Simulation summary

| Compound | Case | Functional | Remark | Result |
|---|---|---|---|---|
| gas-phase dissociation Zr(MeCp)2(OMe) → Zr(MeCp)2 + OCH3 | - | B2GP-PLYP-D3(BJ)//ωB97X-D3(BJ) | not checked against measurements | bond strength (BDE, 0 K) 4.93 eV |
| (111) surface of iridium with 25% of its fcc hollows occupied by oxygen in a 2×2 superstructure | Si atom (bonded to 2 H and 2 I, and to O of the surface) of intact adsorbed SiH2I2, coverage 0.98 per nm² | RPBE ΔSCF on r2SCAN+rVV10 geometries | not checked against measurements; at best metastable, as a reacted form is lower | Si 2p3/2 core-electron binding energy shift (ΔCEBE) from Si attached to 2 H and 2 I in an isolated SiH2I2 molecule after adding the work function of the surface without adsorbate -1.82 eV |